DFT results

We ran WC on a sheet of GeTe (+2% biaxial strain in its plane) and found that its ionization potential is 4.4 eV.

When InGa$_2$AlO$_6$ (space group R3, rhombohedral) (under +1.12% shear between [0001] and [11-20]) is calculated with r2SCAN (remark: doubtful), the m$_h$* (harmonic average over directions) is 2.228 m_0.

When InNaO (space group P4/mmm) is calculated with PBE (remark: doubtful: it includes the strain energy of another functional's geometry), the formation energy from the elements is -0.9 eV/atom.

When In$_5$AlP$_6$ (space group Pm, monoclinic) is calculated with PBE, the minimum first-shell coordination distance d$_{min}$ of In is 2.550 angstrom and the longest In bond length in the first coordination shell is 2.618 angstrom.

When Fe$_5$Co$_3$ (space group Im-3m, cubic) ((001) in-plane biaxial strain of +1.6%, no out-of-plane cell relaxation) is calculated with PBEsol, the N(E) within ~0.2 eV of E$_F$ is 0.461 states/eV per atom, the near-E$_F$ spin polarization is -31.15 %, the largest atomic spin magnetic moment is 2.683 μ_B, the E(ε) − E(0) is 7.980 meV/atom and the mean in-plane normal stress in the tension-positive convention is 7.425 GPa.

We ran HSE06+D3(BJ) on TaTiN$_2$ (space group P-6m2, hexagonal) and found that its theoretical VBM–CBM gap is 0.0 eV.

We ran PET-OMat-S+D3(BJ) (machine-learned potential) on Sc$_2$In$_2$GaN$_5$ (space group Cm, monoclinic) and found that its Voigt–Reuss–Hill shear modulus is 105.2 GPa, its E$_{Hill}$ is 265.1 GPa, its polycrystalline Poisson's ratio ν (Hill average) is 0.261, its longitudinal sound velocity v$_l$ (polycrystalline) is 7.004 km s⁻¹, its transverse wave speed c$_T$ in a polycrystalline solid is 3.985 km s⁻¹ and its Debye temperature (elastic) is 584.0 K.

We ran SevenNet-l3i5 (machine-learned potential) on zinc germanium arsenide (space group P-4m2, tetragonal) and found that its formation energy from the elements is -0.2 eV/atom. Measurements on ZnGeAs2 (I-42d) find a formation enthalpy of -73.2 kJ/mol.

When CoNiSi4 (space group R-3m) is calculated with PET-OMat-S (machine-learned potential), the V/N is 13 Å3/atom.

We ran r2SCAN+D3(BJ) on Rb$_2$CaH$_2$Cl$_2$ (space group P4/mmm, tetragonal) and found that its electron effective mass m* is 0.89 m_0.

When FeNiB$_8$ (space group C2/m, monoclinic) is calculated with revPBE, the N(E) within ~0.2 eV of E$_F$ is 0.480 states/eV per atom, the near-E$_F$ spin polarization is -18.64 % and the largest atomic spin magnetic moment is 0.370 μ_B.

When B2NAs (space group R3m) is calculated with MACE-MPA-0 (machine-learned potential) (remark: without LO-TO splitting), the highest Γ-point phonon frequency is 914 cm-1.